Simulation summary

Task: estimate the LAK on r2SCAN geometries result for an O atom (bonded to 1 In and 2 Ga at 1.87 to 2.20 Å) in low-density a-InGaZnO4 model with ρ = 5.53 g·cm⁻³ (melt-quench model no. 6, without defects) (remark: such values missed their lab check; a learned potential made the glass).
Answer: ¹⁷O C_Q 5.62 MHz